DFT results

PET-MAD-S 1.6 (machine-learned potential) predicts that Pd4InGe [P-6m2] has a lowest Γ-point phonon frequency excluding acoustic modes (imaginary reported as negative) of -41.76 cm^-1.